DFT results

Q: What does r²SCAN+rVV10 give for the (021) surface plane of indium gallium arsenide InGa$_2$As$_3$ (Cc)?
A: The surface energy per unit area is 0.93 J/m^2.

Task: estimate the DFT-r2SCAN result for the (130) surface of YFe4Ge2 (Pnnm).
Answer: surface energy per unit area 1.70 J/m^2

Task: estimate the DFT-r2SCAN result for the (10$\bar{1}$) surface plane of strontium erbium molybdenum oxide Sr$_2$ErMoO$_6$ (P2$_1$/c) (remark: perhaps lowered by a distortion).
Answer: surface energy per unit area 1.17 J/m^2

Q: What does DFT-r2SCAN give for the (211) surface plane of vanadium cobalt silicide V$_6$CoSi (Pm$\bar{3}$)?
A: The surface energy per unit area is 2.66 J/m^2.

Q: What does DFT-r2SCAN give for the (010) surface plane of rhodium diarsenide (RhAs$_2$) (P2$_1$/c)?
A: The surface energy per unit area is 1.29 J/m^2.

Q: What does DFT-r2SCAN give for the (102) surface plane of hafnium chromium silicide HfCrSi (Pnma)?
A: The surface energy per unit area is 2.34 J/m^2.

Task: estimate the DFT-r2SCAN result for IrP$_3$O$_9$(10$\bar{2}$) surface (P$\bar{1}$).
Answer: surface energy per unit area 0.99 J/m^2

Task: estimate the DFT-r2SCAN result for the (0001) surface plane of sodium palladium silicide Na$_6$PdSi$_2$ (R$\bar{3}$m).
Answer: surface energy per unit area 0.32 J/m^2

Q: What does DFT-r2SCAN give for the (11-23) surface of Sr3V2O8 (R-3m)?
A: The surface energy per unit area is 0.77 J/m^2.

Q: What does DFT-r2SCAN give for the (130) surface plane of magnesium mercury selenide MgHg$_2$Se$_3$ (Imm2)?
A: The surface energy per unit area is 0.29 J/m^2.

Q: What does DFT-r2SCAN give for the (310) surface plane of indium monosulfide (InS) (I4/mmm)?
A: The surface energy per unit area is 0.37 J/m^2.

Task: estimate the DFT-r2SCAN result for the (210) surface of FeB-type LaSi (Pnma).
Answer: surface energy per unit area 0.89 J/m^2